First-principles data

formula & symmetry & case & method & remark & result \\
\hline
vacancy of O at the head-to-tail 90° domain wall on (011) in polar orthorhombic (Pca21) HfO2 & - & a twin that exchanges b and c, by the operation (a,c,b), charge +2, defect at (0.25, 0.75, 0.75) of the non-polar parent's cell, 3-fold O site, one defect per 74 Å² of wall, wall moving with oxygen staying in its cation tetrahedron & PBEsol on r²SCAN+rVV10 geometries & not checked against measurements & domain-wall motion barrier without the defect, for the same wall area 0.079 eV \\
Gd–Ge co-doped polar o-phase HfO2 (Pca2_1) with Gd on 12.5% and Ge on 6.25% of cation sites, compensated by vacancies on 3.12% of O sites & - & stress-free, one quasi-random Hf26Gd4Ge2O62 cell, lowest unconstrained path found for polarization reversal in 32 formula units & PBEsol & not checked against measurements & ferroelectric switching barrier 106.9 meV per formula unit \\
OH-terminated a-InGaZnO4 (rearranged) after substitution of Cl for 5.2 OH per nm² & - & removal of one surface atom as GaCl3(g), 1.16 nm² cell & HSE06//r²SCAN+rVV10 & not checked against measurements; a rebuilt layer, which a real surface needn't reach; an upper bound; one patch of a glass that a learned potential made & energy cost of removal at the easiest site found, with any ligands abstracted from the surface 4.13 eV \\
the reaction Hf(N(CH3)2)4* → Hf(CH3NCH2)(N(CH3)2)3* + H* on Hf/N-terminated HfN(100) & - & - & harmonic transition-state theory on rev-vdW-DF2 & this method missed its lab check on barriers; the program warned about an electronic state; the barrier may be too low, as DFT didn't follow the whole path & log10(k_f/s⁻¹) at 200 °C 9.3; log10(k_f/s⁻¹) at 300 °C 9.8; log10(k_f/s⁻¹) at 400 °C 10.2; 300 °C reverse rate constant per site at unit coverages, log10(k/s⁻¹) 2.7; log₁₀ of the surface reaction probability per collision from the gas phase at 300 °C 0.0 \\
bare Pt(111) & - & reaction Hf(MeCp)2Me2 → Hf(MeCp)2Me* + Me* (Hf(MeCp)2Me2 = dimethylbis(methylcyclopentadienyl)hafnium), 1.07 nm² cell & r²SCAN+rVV10 & this method missed its lab check on barriers; its electronic state is in doubt & E_TS relative to the separated reactants -2.04 eV \\
neutral P atom interacting with a neutral Ni atom in vacuum & - & lowest electronic state found, the interaction energy over the bare nuclei's repulsion & scalar-relativistic r²SCAN & not checked against measurements & V(r)/[Z₁Z₂e²/(4πε₀r)] at a separation of 0.2 Å 0.265; V(r)/[Z₁Z₂e²/(4πε₀r)] at a separation of 0.25 Å 0.209; V(r)/[Z₁Z₂e²/(4πε₀r)] at a separation of 0.3 Å 0.163; V(r)/[Z₁Z₂e²/(4πε₀r)] at a separation of 0.35 Å 0.129; V(r)/[Z₁Z₂e²/(4πε₀r)] at a separation of 0.4 Å 0.102; V(r)/[Z₁Z₂e²/(4πε₀r)] at a separation of 0.45 Å 0.0822 \\
the aqueous conversion of [Ta(SO4)2(OH)(H2O)3] (dodecahedral, singlet, ligand bound by 4 sulfuryl O) to [Ta(SO4)2(OH)(H2O)4] (pentagonal bipyramidal, singlet, ligand bound by 2 sulfuryl O) & - & balanced by liquid water; ligand, in any protonation state: sulfate & ωB97M-V/SMD//B3LYP-D4 with 12 explicit outer waters and a learned potential's vibrations & not checked against measurements; unsure by about 10 kJ/mol & standard free energy change ΔG° at 25 °C 19.0 kJ mol⁻¹ \\
diffusion of the Ni self-interstitial along the coincidence interface of Si-terminated NiSi2(111) with Si-terminated 3C-SiC(111) & - & matched at 9:13 surface cells, rotated by 13.9°, SiC strained by 2.9% and 2.9% & r2SCAN & this method missed its lab check; an idealized interface; the defect's lowest form includes an antisite, and might come apart & migration energy barrier in the [-101] direction 2.22 eV; migration energy barrier in the [1-21] direction 2.22 eV \\
amorphous phase of In-Ga-Zn-O with 1:1:2 cation stoichiometry & - & Ga atom (bonded to 5 O; 3.65 Å from the defect) at interstitial H (charge -1; as H on metal; nearest metals Zn at 1.7 Å, In at 1.9 Å, Zn at 2.3 Å, Zn at 2.9 Å and Ga at 3.1 Å) & r2SCAN & not checked against measurements; a learned potential made the glass; usually not the lowest form at this charge; includes a lasting rearrangement of the glass; without the cell's charged background, about 0.2 eV higher per unit of positive charge; with the core hole its sign may differ & initial-state gallium 1s core-electron binding energy minus its mean value in the film without defects 0.42 eV; initial-state Ga 1s core-level binding energy shift relative to the same atom in the defect-free structure -0.03 eV \\
bare Mo(110) & - & F atom (bonded to W, and to 2 Mo of the surface; one of 2 alike) of intact adsorbed WF6, coverage 0.89 per nm² & PBEsol ΔSCF on r²SCAN+rVV10 geometries & not checked against measurements; partly dissociated, with a bond stretched by over 18%; at best metastable, as a reacted form is lower & F 1s core-level shift (CLS) from F bound to W in gas-phase WF6 after conversion to the vacuum scale by adding the adsorbate-free surface's work function -4.34 eV \\
vacancy-compensated N-doped HfO2 (monoclinic, P21/c) with 9.38% N on anion sites and 4.69% vacancies on O sites & - & stress-free, Hf32O55N6 cell & r²SCAN+rVV10 & - & calculated density 10.105 g/cm³; ω_eff of the polar phonons 341 1/cm \\
monoclinic (P21/c) HfO2 where La and Gd occupy 6.25% and 6.25% of the cation sites and compensating vacancies occupy 3.12% of the O sites & - & stress-free, one quasi-random Hf28La2Gd2O62 cell & r²SCAN+rVV10 & - & effective coordination number of La 6.3; mean interatomic distance from La to its bonded neighbors 2.397 Å; effective coordination number of Hf 6.5; mean interatomic distance from Hf to its bonded neighbors 2.122 Å; effective coordination number of Gd 6.4; mean interatomic distance from Gd to its bonded neighbors 2.297 Å \\
methylated a-SiO2 (SiOCH model) with 2.8 Si-CH3 and 1.4 OH per nm² & - & reaction GeH4 → GeH3* + H* (with the H going to the surface's O, opening one of the surface's Si-O bonds), 1.45 nm² cell, gas at 10 Pa & transition-state theory on HSE06-D3(BJ)//r²SCAN+rVV10 & r2SCAN+rVV10 missed its lab check on sticking probabilities; a lower path may exist; one patch of a glass that a learned potential made; the slab may have a lower form; with estimated vibrations & log10(net TOF / s⁻¹) at 150 °C, without competing reactions -28.0; log10(net TOF / s⁻¹) at 250 °C, without competing reactions -22.3; log10(net TOF / s⁻¹) at 350 °C, without competing reactions -18.5; log10(net TOF / s⁻¹) at 450 °C, without competing reactions -15.7 \\
amorphous SiBCN network in which 8% of the atoms are hydrogen (simulation cell Si28B24N54C8H10) & - & reaction B-N + NH3 → B-NH2 + H-N of one molecule with one B-N bond, mean over 3 typical bonds & PBE0-D3(BJ) on r²SCAN+rVV10 geometries & barely checked against measurements; the glass is a bond-switching model; this glass's gap and easiest reactions may be those of defects; probably about 0.2 eV too low, to judge by coupled cluster on molecules; at some sites the attacked bond doesn't fully break; at some sites it includes the molecule's move from another atom, where it may react more easily & activation energy relative to the molecule's lowest-energy state next to the bond 2.32 eV \\
reaction Ru(hfac)2* + O* → Ru(CF3C(O)CC(CF3)O)(hfac)* + OH* on Ru(0001) & - & hfac: hexafluoroacetylacetonate & RPBE//rev-vdW-DF2 & - & activation barrier with respect to the separately adsorbed reactants 2.11 eV \\
NH2/NH-terminated β-Si3N4(10-10) (4.5 NH2 nm⁻², 4.5 NH nm⁻²) & - & band of the N-H stretch of NH bonded to two Si (6 modes per cell), 1.3 nm² cell & r²SCAN+rVV10 & such values missed their lab check in r2SCAN+rVV10 & intensity-weighted average harmonic wavenumber 3523 1/cm; Morse-corrected vibrational frequency 3364 1/cm; harmonic wavenumber ν̃ of the deuterated analogue (D instead of H) 2574 1/cm \\
hafnon (hafnium silicate) & - & Ti-on-Hf substitution (Ti_Hf), in its lowest form at each charge & HSE06 & not checked against measurements & P_min (q = 0), lowest principal value of the elastic dipole tensor P_ij (P > 0 for expansion) -10.3 eV; second-largest principal component of the elastic dipole tensor for charge state 0 (positive if the defect expands the lattice) -10.3 eV; maximum eigenvalue of the elastic dipole tensor P_ij for q = 0 (positive = expansive) -9.0 eV \\
HfZrO4 & Pc & Cu on Hf's site, net spin 3 μB at charge +2 and 4 μB at charge +1, in a metastable form at charge +2 & HISS & the same atoms are lower as another defect; may be a broken-symmetry spin state; one charge is never the lowest (negative U); the spin is unsure & ΔQ (+2/+1) 3.45 amu^½ Å; max. atomic displacement, +2/+1 0.17 Å \\
neutral S atom interacting with a neutral Pd atom in vacuum & - & lowest electronic state found, relative to the separate atoms & scalar-relativistic Hartree-Fock & not checked against measurements & interaction energy at a separation of 0.25 Å 7923.3 eV; interaction energy at a separation of 0.3 Å 5258.3 eV; interaction energy at a separation of 0.35 Å 3656.2 eV; interaction energy at a separation of 0.4 Å 2553.7 eV; interaction energy at a separation of 0.45 Å 1827.0 eV; interaction energy at a separation of 0.5 Å 1343.0 eV \\
silicon & - & Fe–Zn defect pair (Fe_i–Zn_Si), charge -1, spin 3/2, about C3v symmetry, nucleus: Si with 3 Si at 2.34 to 2.37 Å, 1 Zn at 2.42 Å and 1 Fe at 2.65 Å, 2.65 Å from the atom with the most spin, mean of 3 alike & HSE06 & the isotropic part lacks core polarization & ²⁹Si Fermi contact term -11.5 MHz; anisotropic part b of the silicon-29 hyperfine interaction (where A∥ = a + 2b) -1.30 MHz \\
vacancy-compensated N-doped Hf0.5Zr0.5O2 (monoclinic, P21/c) with 9.38% N on anion sites and 4.69% vacancies on O sites & - & stress-free, one quasi-random Hf16Zr16O55N6 cell & PBEsol & - & mean static dielectric constant at fixed strain 19.7; smallest principal component of the clamped static dielectric tensor 16.9; intermediate principal component of the static permittivity tensor (clamped) 20.5; largest eigenvalue of the static dielectric tensor at fixed strain 21.6 \\
SiH2Cl2 + SiHCl3 → SiHCl2SiCl3 + H2 (silylation, gas phase) & - & - & PBE0-D3(BJ)//ωB97X-D3(BJ) & not checked against measurements & activation enthalpy ΔH‡ at 298 K for the singlet pathway from isolated reactants 246.0 kJ mol⁻¹ \\
Σ35 (513)[11-2] symmetric tilt grain boundary in fluorite CoSi2 & - & - & PBEsol + Landauer transport & the same calculation in r2SCAN missed its lab check on pure metals' clean boundaries & area-normalized resistance 2.76 fΩ m²; mean electron reflectance 69.1 %; Landauer conductance per unit cross-sectional area 0.2503 ×10¹⁵ S/m² \\
an isolated pair of neutral K and Co atoms & - & lowest electronic state found, head-on collision, by centre-of-mass energy & scalar-relativistic r²SCAN & not checked against measurements; r2SCAN's free Co atom has a configuration that isn't the lowest in CCSD(T) & distance of closest approach at 1 eV 1.816 Å; distance of closest approach at 3 eV 1.630 Å; distance of closest approach at 10 eV 1.385 Å; distance of closest approach at 30 eV 1.155 Å; distance of closest approach at 100 eV 0.897 Å \\
bare Ge(100), with buckled dimers (p(2×2)) & - & O atom (in ClMoO2; bonded to Mo) of the adsorbed product of the step MoO2Cl2 → MoO2Cl* + Cl*, coverage 0.78 per nm² & HSE06 ΔSCF on r²SCAN+rVV10 geometries & its lab check passed, but had no case like this; the product may have lower forms; less sure, as electrons probably drifted into a level that the hole pulls down & binding energy E_b of the oxygen 1s level with respect to the vacuum level of the surface without adsorbates (calibrated to one measured line) 535.50 eV \\
W(110) with an adlayer of N atoms & - & 1.14 nm² cell & r²SCAN+rVV10//rev-vdW-DF2 & - & adsorbate formation energy averaged over the layer, 0.9 nm⁻², with the chemical potential set by N2(g) -2.17 eV; adsorbate formation energy averaged over the layer, 5.3 nm⁻², with the chemical potential set by N2(g) -2.18 eV; adsorbate formation energy averaged over the layer, 7.0 nm⁻², with the chemical potential set by N2(g) -2.16 eV; adsorbate formation energy averaged over the layer, 8.8 nm⁻², with the chemical potential set by N2(g) -1.99 eV; adsorbate formation energy averaged over the layer, 10.5 nm⁻², with the chemical potential set by N2(g) -1.80 eV; adsorbate formation energy averaged over the layer, 12.3 nm⁻², with the chemical potential set by N2(g) -1.63 eV \\
the gas-phase reaction GaH2(iBu) → GaH3 + Me2C=CH2 & - & - & ωB97M(2)//PBE0-D3(BJ) & not checked against measurements & ΔH(298 K) of reaction 96.0 kJ mol⁻¹ \\
amorphous phase of In-Ga-Zn-O with 2:1:3 cation stoichiometry & - & Zn atom (neighbours O at 1.91, 1.97 and 2.00 Å; nearest metal Zn at 2.86 Å; 2.16 Å from the defect) at an O vacancy (charge +1; the missing O was bonded to 1 In, 1 Ga and 2 Zn; nearest metals Ga at 1.8 Å, Zn at 2.2 Å, Zn at 2.3 Å, In at 2.5 Å and Zn at 3.5 Å) & HSE06 on r²SCAN geometries & a learned potential made the glass; this form is never the stable one in HSE06 & s-like net spin within the atom's PAW radius 0.006 electrons; p-orbital spin population in the atom's PAW sphere 0.011 electrons; d contribution to the atomic spin moment inside the PAW sphere 0.006 electrons \\
perovskite SrTiO3 with 1 Ba for Sr in 4 formula units & - & (001) film at -2% biaxial strain, space group Cmm2, pseudocubic axes a ≤ b, single domain at 0 K and fixed strain & r²SCAN+rVV10 with PBEsol's Born charges and ε∞ & this method missed its lab check; for one orientation of the dopants; the cell is polar, so this may be a frozen ferroelectric's response; its symmetry isn't settled; omits the quantum motion that keeps real SrTiO3 non-polar & out-of-plane dielectric constant between fields of ±1 MV/cm 43.1; electric-field-induced polarisation at 1 MV/cm along the stiffer of the two film-normal directions 3.08 μC/cm²; electrostatic energy density stored at 1 MV/cm in the dielectrically stiffer direction along the film normal 1.50 J/cm³ \\
gas-phase protolysis MoOF4 + HN(CH3)2 → MoO(N(CH3)2)F3 + HF & - & - & CCSD(T)//ωB97X-D3(BJ) & the same calculation in ωB97M-V missed its lab check on transition metals' reaction enthalpies & molar reaction enthalpy Δ_rH at T = 298 K -14.3 kJ mol⁻¹ \\
bare C54-TiSi2(001) & - & acetic acid adsorbed, 1.57 nm² cell & r²SCAN+rVV10 & includes a rearrangement of the surface; the slab has a lower form & d_min(O_molecule–Si_surface) 1.83 Å; d_min(C_molecule–Si_surface) 1.98 Å; d_min(O_molecule–Ti_surface) 2.15 Å; maximum C-O bond elongation upon adsorption 18 %; Bader charge of the adsorbate -1.53 e \\
the reaction HCOOH* + Cl* → HCOO* + HCl* on Ni(111) & - & - & harmonic transition-state theory on RPBE//rev-vdW-DF2 & only an estimate, as no saddle converged & log10 k_fwd (s⁻¹ per site, unit coverages) at 200 °C 1.0; log10 k_fwd (s⁻¹ per site, unit coverages) at 300 °C 3.0; log10 k_fwd (s⁻¹ per site, unit coverages) at 400 °C 4.5; 300 °C reverse rate constant per site at unit coverages, log10(k/s⁻¹) 8.7 \\